Calculations on ZrGe2 (010) on top of Pb2ZrTiO6 (110) [perovskite (100)] with r2SCAN+rVV10 yield a shortest film–substrate distance of 2.12 angstrom and an interfacial dipole energy of 1.22 eV. With r2SCAN+rVV10, we obtain for Pm-3m HfIr3(100) on Fm-3m LaN(100) a shortest film–substrate distance of 2.10 angstrom and an interfacial dipole energy of 2.78 eV. Calculations on HoRh (110) on top of trigonal SiO2 (01-11) with r2SCAN+rVV10 yield a shortest film–substrate distance of 2.28 angstrom. Calculations on Fm-3m LaTe(100) on F-43m GaAs(100) with r2SCAN+rVV10 yield a shortest film–substrate distance of 2.89 angstrom and an interfacial dipole energy of -1.16 eV.